crystal; system; theory; remark; standard Gibbs free energy change at 25 °C [kJ/mol]
aqueous conversion of [Ti(C2H3O2)(H2O)5]²⁺ (pentagonal bipyramidal, doublet, ligand bound by 2 carboxyl O) to [Ti(C2H3O2)(H2O)5]²⁺ (octahedral, doublet, ligand bound by 1 carboxyl O); ligand, in any protonation state: acetate; r²SCAN-D4/SMD//B3LYP-D4 with no outer waters; not checked against measurements; 2.0
the aqueous conversion of [YBr(H2O)7]²⁺ (square antiprismatic, singlet) to [YBr(H2O)6]²⁺ (capped octahedral, singlet); balanced by liquid water; ωB97M-V/SMD//B3LYP-D4 with no outer waters; not checked against measurements; 12.2
aqueous conversion of [AgBr(H2O)3] (tetrahedral, singlet) to [AgBr(H2O)] (linear, singlet); water in the balanced reaction taken as liquid; ωB97M-V/SMD//B3LYP-D4 with 12 explicit outer waters and a learned potential's vibrations; "not checked against measurements; unsure by about 10 kJ/mol"; 10.0
aqueous conversion of [VO(C2HO4)(C2H2O4)(OH)(H2O)2]⁺ (distorted octahedral, singlet, ligand bound by 2 carboxyl O, protonated at carboxyl O ×3) to [VO(C2HO4)(C2H2O4)(OH)(H2O)]⁺ (octahedral, singlet, ligand bound by 3 carboxyl O, protonated at carboxyl O ×3); "balanced by liquid water; ligand, in any protonation state: oxalate"; LC-ωPBE-D3(BJ)/SMD//B3LYP-D4 with no outer waters; not checked against measurements; -1.4
aqueous conversion of [RuO3(C2H5NO2)(H2O)] (trigonal bipyramidal, triplet, ligand bound by 1 amine N, protonated at carboxyl O) to [RuO2(C2H4NO2)(OH)(H2O)] (octahedral, singlet, ligand bound by 1 amine N and 1 carboxyl O); "balanced by liquid water; ligand, in any protonation state: glycinate"; r²SCAN-D4/SMD//B3LYP-D4 with no outer waters; not checked against measurements; 3.7
aqueous conversion of [Sn(C6H4O2)(OH)]⁻ (distorted trigonal pyramidal, singlet, ligand bound by 2 phenolic O) to [Sn(C6H5O2)(OH)2]⁻ (trigonal pyramidal, singlet, ligand bound by 1 phenolic O, protonated at phenolic O); "balanced by liquid water; ligand, in any protonation state: catecholate"; r²SCAN-D4/SMD//B3LYP-D4 with no outer waters; not checked against measurements; 27.8
aqueous conversion of [Ce(C3H3O4)(H2O)7]³⁺ (tricapped trigonal prismatic, singlet, ligand bound by 2 carboxyl O, protonated at carboxyl O) to [Ce(C3H4O4)(OH)(H2O)6]³⁺ (square antiprismatic, singlet, ligand bound by 1 carboxyl O, protonated at carboxyl O ×2); "balanced by liquid water; ligand, in any protonation state: malonate"; r²SCAN-D4/SMD//B3LYP-D4 with no outer waters; not checked against measurements; 11.6
aqueous conversion of [Bi(C3H4N2)2(H2O)6]³⁺ (distorted dodecahedral, singlet, ligand bound by 2 ring N, protonated at ring N ×2) to [Bi(C3H4N2)2(H2O)4]³⁺ (octahedral, singlet, ligand bound by 2 ring N, protonated at ring N ×2); "balanced by liquid water; ligand, in any protonation state: pyrazole"; LC-ωPBE-D3(BJ)/SMD//B3LYP-D4 with no outer waters; not checked against measurements; -8.0
aqueous conversion of [Bi(C2H4NO2)2(H2O)3]⁺ (roughly pentagonal bipyramidal, singlet, ligand bound by 2 amine N and 2 carboxyl O) to [Bi(C2H4NO2)(C2H5NO2)(OH)(H2O)3]⁺ (pentagonal bipyramidal, singlet, ligand bound by 1 amine N and 2 carboxyl O, protonated at amine N); "balanced by liquid water; ligand, in any protonation state: glycinate"; PBE0-D3(BJ)/SMD//B3LYP-D4 with no outer waters; not checked against measurements; 13.3
aqueous conversion of [Hg(SO4)2(H2O)4]²⁻ (octahedral, singlet, ligand bound by 2 sulfuryl O) to [Hg(SO4)2(H2O)3]²⁻ (square pyramidal, singlet, ligand bound by 2 sulfuryl O); "balanced by liquid water; ligand, in any protonation state: sulfate"; r²SCAN-D4/SMD//B3LYP-D4 with no outer waters; not checked against measurements; -8.5
aqueous conversion of [Ce(C2H3O2)2(OH)(H2O)3] (distorted dodecahedral, doublet, ligand bound by 4 carboxyl O) to [Ce(C2H3O2)2(OH)(H2O)3] (pentagonal bipyramidal, doublet, ligand bound by 3 carboxyl O); ligand, in any protonation state: acetate; ωB97M-V/SMD//B3LYP-D4 with no outer waters; not checked against measurements; 5.7
aqueous conversion of [TiO(C2H4O2)(OH)2]²⁻ (distorted square pyramidal, singlet, ligand bound by 2 alcohol O) to [TiO(C2H5O2)(OH)3]²⁻ (square pyramidal, singlet, ligand bound by 1 alcohol O, protonated at alcohol O); "balanced by liquid water; ligand, in any protonation state: ethylene glycol"; ωB97M-V/SMD//B3LYP-D4 with no outer waters; not checked against measurements; 10.3
aqueous conversion of [Fe(C10H13N2O8)(H2O)] (distorted octahedral, sextet, ligand bound by 2 amine N and 3 carboxyl O, protonated at carboxyl O) to [Fe(C10H13N2O8)(H2O)] (pentagonal bipyramidal, sextet, ligand bound by 2 amine N and 4 carboxyl O, protonated at carboxyl O); ligand, in any protonation state: ethylenediaminetetraacetate; LC-ωPBE-D3(BJ)/SMD//B3LYP-D4 with no outer waters; not checked against measurements; -4.8
aqueous conversion of [Ni(C6H18N4)(H2O)2]²⁺ (octahedral, triplet, ligand bound by 4 amine N) to [Ni(C6H18N4)]²⁺ (square planar, singlet, ligand bound by 4 amine N); "balanced by liquid water; ligand, in any protonation state: triethylenetetramine"; LC-ωPBE-D3(BJ)/SMD//B3LYP-D4 with no outer waters; not checked against measurements; -4.5
aqueous conversion of [Pb(C3H2O4)(OH)(H2O)2]⁻ (distorted seesaw, singlet, ligand bound by 1 carboxyl O) to [Pb(C3H2O4)(OH)]⁻ (trigonal pyramidal, singlet, ligand bound by 2 carboxyl O); "balanced by liquid water; ligand, in any protonation state: malonate"; LC-ωPBE-D3(BJ)/SMD//B3LYP-D4 with no outer waters; not checked against measurements; -36.4
aqueous conversion of [Ca(NH2OH)(OH)(H2O)6]⁺ (dodecahedral, singlet, ligand bound by 1 amine N, protonated at O on N) to [Ca(NH2O)(H2O)6]⁺ (capped trigonal prismatic, singlet, ligand bound by 1 O on N); "balanced by liquid water; ligand, in any protonation state: hydroxylamine"; ωB97M-V/SMD//B3LYP-D4 with no outer waters; not checked against measurements; 5.0